Computed values

compound	space group	system	theory	remark	result
diamond (carbon)	-	substitutional Al impurity complexed with a substitutional O impurity, charge -2, spin 1/2, about C1 symmetry, nucleus: C with 3 C at 1.47 to 1.54 Å and 1 Al at 2.21 Å, 2.92 Å from the atom with the most spin	r2SCAN on HSE06 geometries	in a test radical the isotropic part was over 25% off the all-electron value	isotropic HFCC for ¹³C 31.1 MHz; axial component b of the carbon-13 hyperfine tensor (A∥ = a + 2b) 5.07 MHz
4H-SiC	P63mc	As on Si's site next to Be on Si's site, 4H polytype, charge 0, spin 1/2, on the hexagonal site of Si and the quasi-cubic site of Si, about C1 symmetry, nucleus: C with 4 Si at 1.89 to 1.90 Å, 2.96 Å from the atom with the most spin	DFT-HSE06	-	isotropic HFCC for ¹³C 12.1 MHz; axial component b of the carbon-13 hyperfine tensor (A∥ = a + 2b) 6.88 MHz; atomic spin population (Voronoi partitioning) 0.060 electrons; N_s↑ − N_s↓ in the atom's PAW sphere 0.003 electrons; PAW-sphere p spin population of the atom 0.037 electrons